DFT results

Calculations on CaPdO3 (P6322) with PBEsol+DMFT yield a highest long-lived on-site d-electron moment in the paramagnetic (PM) phase of 0.000 Bohr magnetons and an instantaneous d-shell moment (maximum over sites) of 1.103 Bohr magnetons. With PBEsol+DMFT, we obtain for the Al_{In} defect (next to 3 Co, 3 Cu and 3 In) in CoCuIn2 (P6/mmm) (on 1 of 18 sublattice sites) a highest long-lived on-site d-electron moment in the paramagnetic (PM) phase of 0.810 Bohr magnetons and an instantaneous d-shell moment (maximum over sites) of 1.560 Bohr magnetons. Calculations on the Cu_{Hf} defect in cotunnite hafnium(IV) oxide (Pnma) (Cu doping level: 12.5%) with PBEsol+DMFT yield a highest long-lived on-site d-electron moment in the paramagnetic (PM) phase of 0.308 Bohr magnetons and an instantaneous d-shell moment (maximum over sites) of 0.912 Bohr magnetons. With PBEsol+DMFT, we obtain for a neutral Fe vacancy in Fe3CuSb12 (R-3) (32-atom cell) a highest long-lived on-site d-electron moment in the paramagnetic (PM) phase of 0.595 Bohr magnetons and an instantaneous d-shell moment (maximum over sites) of 1.762 Bohr magnetons. With PBEsol+DMFT, we obtain for MnNi3Ga2 (P-3m1) a highest long-lived on-site d-electron moment in the paramagnetic (PM) phase of 3.496 Bohr magnetons and an instantaneous d-shell moment (maximum over sites) of 3.656 Bohr magnetons. With PBEsol+DMFT, we obtain for Hf2MnB2 (P4/mbm) a highest long-lived on-site d-electron moment in the paramagnetic (PM) phase of 0.283 Bohr magnetons, an instantaneous d-shell moment (maximum over sites) of 1.853 Bohr magnetons and a quasiparticle mass enhancement 1/Z of 1.263. Calculations on the (001) facet of Co2PtNi2 (C2/m) (4.0 Å thick film) with PBEsol+DMFT yield a highest long-lived on-site d-electron moment in the paramagnetic (PM) phase of 1.866 Bohr magnetons and an instantaneous d-shell moment (maximum over sites) of 1.974 Bohr magnetons. With PBEsol+DMFT, we obtain for Fe6Co (I4/mmm) a highest long-lived on-site d-electron moment in the paramagnetic (PM) phase of 2.179 Bohr magnetons and an instantaneous d-shell moment (maximum over sites) of 2.549 Bohr magnetons. With PBEsol+DMFT, we obtain for Al substituting for In in Ni3InN (Pm-3m) (1 in 8) a highest long-lived on-site d-electron moment in the paramagnetic (PM) phase of 0.050 Bohr magnetons and an instantaneous d-shell moment (maximum over sites) of 1.020 Bohr magnetons. Calculations on the (11-20) facet of CrAlF6 (R-3) (9.9 Å thick film) with PBEsol+DMFT yield a highest long-lived on-site d-electron moment in the paramagnetic (PM) phase of 2.942 Bohr magnetons and an instantaneous d-shell moment (maximum over sites) of 3.021 Bohr magnetons. Calculations on a neutral O vacancy (site 2 of 4) in LiFeSiO4 (Pc) (28-atom cell) with PBEsol+DMFT yield a highest long-lived on-site d-electron moment in the paramagnetic (PM) phase of 4.717 Bohr magnetons and an instantaneous d-shell moment (maximum over sites) of 4.743 Bohr magnetons. Calculations on K2NaNbSe4 (I-42m) with PBEsol+DMFT yield a highest long-lived on-site d-electron moment in the paramagnetic (PM) phase of 0.050 Bohr magnetons and an instantaneous d-shell moment (maximum over sites) of 1.659 Bohr magnetons. Calculations on a (100) film of Pt2Pd2Sn (~9 Å slab cut parallel to {100} of the tetragonal parent structure, with Co occupying the outermost Pd sites) with PBEsol+DMFT yield a highest long-lived on-site d-electron moment in the paramagnetic (PM) phase of 1.882 Bohr magnetons and an instantaneous d-shell moment (maximum over sites) of 1.981 Bohr magnetons. Calculations on the Cl_{Br} defect (5-fold site) in Li2MnBr4 (Cmmm) (on 1 of 16 sublattice sites) with PBEsol+DMFT yield a highest long-lived on-site d-electron moment in the paramagnetic (PM) phase of 4.871 Bohr magnetons and an instantaneous d-shell moment (maximum over sites) of 4.883 Bohr magnetons. With PBEsol+DMFT, we obtain for a (001) film of ZrTaSi (approximately 7 Å thick, indexed in the ordered unit cell, with Nb on the outermost Zr sites) a highest long-lived on-site d-electron moment in the paramagnetic (PM) phase of 0.136 Bohr magnetons, an instantaneous d-shell moment (maximum over sites) of 1.764 Bohr magnetons and a quasiparticle mass enhancement 1/Z of 1.112. With PBEsol+DMFT, we obtain for Y2V2O7 (Fd-3m) a highest long-lived on-site d-electron moment in the paramagnetic (PM) phase of 0.986 Bohr magnetons and an instantaneous d-shell moment (maximum over sites) of 1.522 Bohr magnetons. With PBEsol+DMFT, we obtain for a (100) film of HfMn2P2 (approximately 8 Å thick, indexed in the ordered unit cell, with Cr on the outermost Mn sites) a highest long-lived on-site d-electron moment in the paramagnetic (PM) phase of 2.483 Bohr magnetons and an instantaneous d-shell moment (maximum over sites) of 3.011 Bohr magnetons. With PBEsol+DMFT, we obtain for a neutral O vacancy (6-fold site) in Ba2CuWO6 (I4/mmm) (30-atom cell) a highest long-lived on-site d-electron moment in the paramagnetic (PM) phase of 0.000 Bohr magnetons and an instantaneous d-shell moment (maximum over sites) of 0.205 Bohr magnetons. With PBEsol+DMFT, we obtain for Sr2CuB2O6 (P21/c) a highest long-lived on-site d-electron moment in the paramagnetic (PM) phase of 0.825 Bohr magnetons and an instantaneous d-shell moment (maximum over sites) of 0.926 Bohr magnetons. With PBEsol+DMFT, we obtain for the neutral W_{Cr} defect in WCr2BiO8 (Cmmm) (calculated in a cell of 24 atoms) a highest long-lived on-site d-electron moment in the paramagnetic (PM) phase of 2.917 Bohr magnetons and an instantaneous d-shell moment (maximum over sites) of 3.079 Bohr magnetons. Calculations on MnFe15 (Pm-3m) with PBEsol+DMFT yield a highest long-lived on-site d-electron moment in the paramagnetic (PM) phase of 2.817 Bohr magnetons and an instantaneous d-shell moment (maximum over sites) of 3.207 Bohr magnetons. Calculations on the neutral Ni_{Cu} defect in Co3Ni3Cu (P6_3/m) (calculated in a cell of 28 atoms) with PBEsol+DMFT yield a highest long-lived on-site d-electron moment in the paramagnetic (PM) phase of 1.036 Bohr magnetons and an instantaneous d-shell moment (maximum over sites) of 1.669 Bohr magnetons. Calculations on the Pt_{Pd} defect in Cs2PbPdCl6 (Fm-3m) (on 1 of 4 sublattice sites) with PBEsol+DMFT yield a highest long-lived on-site d-electron moment in the paramagnetic (PM) phase of 0.657 Bohr magnetons and an instantaneous d-shell moment (maximum over sites) of 0.997 Bohr magnetons. With PBEsol+DMFT, we obtain for GdMnGe2O7 (Cmme) a highest long-lived on-site d-electron moment in the paramagnetic (PM) phase of 3.921 Bohr magnetons and an instantaneous d-shell moment (maximum over sites) of 3.996 Bohr magnetons.